Simulation summary

At the LDA level, rhombohedral Ga<sub>4</sub>Al<sub>3</sub>P<sub>3</sub>Sb<sub>4</sub> in R3m, rhombohedral (remark: doubtful: it includes the strain energy of another functional's geometry) shows an E<sub>form</sub> of -0.19 eV atom⁻¹.